Simulation summary

When Mo$_2$Re$_2$S$_5$Se$_3$ (space group Pm, no. 6) (uniaxial strain ∥ [010]: -0.8%) is calculated with PBE+D3(BJ), the average DOS within approximately ±0.4 eV of the Fermi level is 0.409 states/eV per atom, the E(ε) − E(0) is 0.559 meV/atom and the stress along the uniaxial loading direction (positive for tension) is -1.348 GPa.
When NaSnS$_2$ (space group Imma, no. 74) is calculated with DFT-PBEsol, the average DOS within approximately ±0.4 eV of the Fermi level is 0.261 states/eV per atom and the configurational energy (R-3m ordering taken as zero) is -8.773 meV/atom.
When simple cubic elemental tin is calculated with DFT-PBEsol, the average DOS within approximately ±0.4 eV of the Fermi level is 0.553 states/eV per atom.
When BaZrNi$_8$Sn$_2$ (space group Cmmm, no. 65) is calculated with RPBE, the average DOS within approximately ±0.4 eV of the Fermi level is 0.935 states/eV per atom.
When Ta$_3$Fe$_3$S$_8$ (space group R-3m, no. 166) is calculated with DFT-PBEsol, the average DOS within approximately ±0.4 eV of the Fermi level is 0.860 states/eV per atom, the electron spin polarization in an energy window around E$_F$ is -48.75 % and the maximum atom-resolved spin moment is 2.470 Bohr magnetons.
We ran RPBE on SnZnTe$_2$ (space group I4/mcm, no. 140) and found that its average DOS within approximately ±0.4 eV of the Fermi level is 0.481 states/eV per atom.
When Au$_5$Pd$_3$Sn$_8$ (space group P-3m1, no. 164) (-0.75% (0001) biaxial strain) is calculated with DFT-PBEsol, the average DOS within approximately ±0.4 eV of the Fermi level is 0.365 states/eV per atom, the E(ε) − E(0) is 1.038 meV/atom and the avg. in-plane stress (+ = tension) is -1.063 GPa.
When Hf$_8$C$_5$ (space group R-3m, no. 166) is calculated with DFT-PBEsol, the average DOS within approximately ±0.4 eV of the Fermi level is 0.407 states/eV per atom.